Crystal, Method, Remark, log10(kd/s⁻¹) for desorption at 200 °C, log10(kd/s⁻¹) for desorption at 300 °C, log10(kd/s⁻¹) for desorption at 400 °C
BH2N(C(CH3)(NCH3))(CH3) on Rh(111), detailed balance with unit sticking on optB88-vdW//rev-vdW-DF2, the same calculation in rev-vdW-DF2 missed its lab check on binding energies, -9.1, -4.1, -0.6
"NO* on NiSi(010) (Ni/Si termination, cell with b < a < c)", detailed balance with unit sticking on optB88-vdW//rev-vdW-DF2, the same calculation in rev-vdW-DF2 missed its lab check on binding energies, -10.5, -5.7, -2.3
adsorbed Al(N(CH3)2)2F on the Al–Co-terminated (110) surface of CoAl, detailed balance with unit sticking on r2SCAN+rVV10//rev-vdW-DF2, the same calculation in rev-vdW-DF2 missed its lab check on binding energies; the slab's lower magnetic state isn't used, -8.3, -3.5, -0.1
PF3 adsorbed on the Al/Ni-terminated NiAl(110) surface, detailed balance with unit sticking on r2SCAN+rVV10//rev-vdW-DF2, the same calculation in rev-vdW-DF2 missed its lab check on binding energies, 2.6, 5.0, 6.6
SiO adsorbed on Si-terminated PtSi(011) (axes b < a < c), detailed balance with unit sticking on rev-vdW-DF2, this method missed its lab check on binding energies, -10.6, -5.9, -2.6
Si2H6 on tetragonal WSi2(112) with Si termination, detailed balance with unit sticking on optB88-vdW//rev-vdW-DF2, the same calculation in rev-vdW-DF2 missed its lab check on binding energies, 10.6, 11.3, 11.8
adsorbed SiCl4 on Cu(111), detailed balance with unit sticking on r2SCAN+rVV10//rev-vdW-DF2, the same calculation in rev-vdW-DF2 missed its lab check on binding energies, 10.7, 11.5, 12.0
MoOCl2 adspecies on the Si termination of Mo3Si(110), detailed balance with unit sticking on optB88-vdW//rev-vdW-DF2, "the same calculation in rev-vdW-DF2 missed its lab check on binding energies; some starts fell apart, so it may be short-lived", -20.6, -13.7, -8.9
SiF2 bound to the silicon-terminated (10-11) face of hexagonal-phase MoSi2, detailed balance with unit sticking on r2SCAN+rVV10//rev-vdW-DF2, the same calculation in rev-vdW-DF2 missed its lab check on binding energies, -9.5, -5.0, -1.8
CH3CH(CH3)CH3 adsorbed on Al-terminated θ-CuAl2(001), detailed balance with unit sticking on rev-vdW-DF2, this method missed its lab check on binding energies, 11.8, 12.3, 12.6
CH3CHCHC(CH3)O adsorbed on the Al/Rh-terminated RhAl(110) surface, detailed balance with unit sticking on optB88-vdW//rev-vdW-DF2, the same calculation in rev-vdW-DF2 missed its lab check on binding energies, 1.4, 4.5, 6.6
SiH2F2 adsorbed on Si-terminated ZrSi2(021) (axes c < a < b), detailed balance with unit sticking on rev-vdW-DF2, this method missed its lab check on binding energies, 12.8, 13.2, 13.5
C6H6 adsorbed on Mo(110), detailed balance with unit sticking on optB88-vdW//rev-vdW-DF2, the same calculation in rev-vdW-DF2 missed its lab check on binding energies, -8.3, -4.0, -1.0
Al(CH3)2Cp adsorbed on Al/Ir-terminated IrAl(110), detailed balance with unit sticking on optB88-vdW//rev-vdW-DF2, the same calculation in rev-vdW-DF2 missed its lab check on binding energies, -7.8, -2.7, 0.7
BH2Cl adsorbed on Ru(0001), detailed balance with unit sticking on rev-vdW-DF2, this method missed its lab check on binding energies, -10.7, -5.8, -2.4
MoF3 adspecies on the Si termination of Mo5Si3(110), detailed balance with unit sticking on r2SCAN+rVV10//rev-vdW-DF2, the same calculation in rev-vdW-DF2 missed its lab check on binding energies, -16.3, -10.2, -6.0
CH3OH on Al-terminated γ-TiAl(110), detailed balance with unit sticking on rev-vdW-DF2, this method missed its lab check on binding energies, 9.0, 10.1, 10.9
N2 adsorbed on Ni-terminated δ-Ni2Si(100) (axes b < a < c), detailed balance with unit sticking on rev-vdW-DF2, this method missed its lab check on binding energies, 6.0, 7.5, 8.6
SiH3CH3 adsorbed on Si-terminated NbSi2(10-12), detailed balance with unit sticking on r2SCAN+rVV10//rev-vdW-DF2, the same calculation in rev-vdW-DF2 missed its lab check on binding energies, 7.2, 8.8, 10.0
"SiI3CH2CHCH2 adsorbed on RhSi(011) (MnP type, b < a < c setting) with Si termination", detailed balance with unit sticking on optB88-vdW//rev-vdW-DF2, the same calculation in rev-vdW-DF2 missed its lab check on binding energies, 3.6, 6.4, 8.4
SiI4 adsorbed on Si-terminated TaSi2(10-12), detailed balance with unit sticking on r2SCAN+rVV10//rev-vdW-DF2, "the same calculation in rev-vdW-DF2 missed its lab check on binding energies; some starts fell apart, so it may be short-lived", 9.5, 10.7, 11.5
adsorbed WBr5 on W(110), detailed balance with unit sticking on optB88-vdW//rev-vdW-DF2, "the same calculation in rev-vdW-DF2 missed its lab check on binding energies; some starts fell apart, so it may be short-lived", -44.2, -33.3, -25.8
CH2CHCHO adsorbed on Ni(111), detailed balance with unit sticking on optB88-vdW//rev-vdW-DF2, the same calculation in rev-vdW-DF2 missed its lab check on binding energies, -0.1, 3.0, 5.3
CH2CNH adsorbed on Al-terminated RuAl(100), detailed balance with unit sticking on RPBE//rev-vdW-DF2, the same calculation in rev-vdW-DF2 missed its lab check on binding energies, 0.4, 3.5, 5.7